DFT results

## Na3LiTi4Ir4Sn4 (P-43m)
LDA results
remark: doubtful: it includes the strain energy of another functional's geometry
mixing enthalpy with respect to F-43m LiTiIrSn and F-43m NaTiIrSn: 5.218 meV/atom